First-principles data

gaseous [AlI3]2 (name: aluminium triiodide dimer) was studied in ωB97X-D3(BJ), where its Al-Al distance equals 3.383 Å and its shortest Al-I distance equals 2.438 Å.